## AlInGa2Zn2O8 [C2/m]
PBE results
E_form: -1.91 eV per atom

## cadmoselite (cadmium(II) selenide), (10-10) surface, film thickness 11.4 Å
PBEsol results
ionization energy: 5.73 eV
observed: CdSe (wurtzite, P63mc): ionisation energy = 6.62 eV (photothreshold)

## MgCdIn4O8 [F-43m], neutral point defect V_O (next to 1 Cd and 3 In), periodic cell with 28 atoms
PBEsol results
average displacement of first-nearest-neighbor atoms away from the defect site: -0.122 angstrom
maximum host-atom displacement: 0.418 angstrom

## boron subarsenide (B6As), (0001) surface, film thickness 7.9 Å
PBEsol results
electron affinity (EA): 4.27 eV

## L12 Pt3Ni [Pm-3m], neutral Pt-on-Ni antisite, 32-atom cell, Pt-rich
SevenNet-l3i5 (machine-learned potential) results
defect formation enthalpy ΔH_f: 0.14 eV

## Mg5ZnO6 [P31m], neutral point defect V_Mg (site 1 of 2), periodic cell with 36 atoms
PBEsol results
remark: doubtful: the cell isn't fully relaxed
calculated maximum bandgap in the neighbourhood of the Fermi energy: 2.882 eV
calculated gap between the highest occupied and lowest unoccupied levels: 0.000 eV

## vanadium(IV) oxide, thin film exposing the (100) face, ~9 Å thick
PBE results
near-Fermi-level density of states (DOS, window half-width ≈ 0.2 eV): 0.409 states/eV per atom
electron spin polarization in an energy window around E_F: 98.01 %
largest atomic spin magnetic moment: 1.002 Bohr magnetons

## (010)-oriented ordered Ga0.5Al0.5As surface [Cm], film thickness 8.0 Å
PBEsol results
ionization energy: 5.20 eV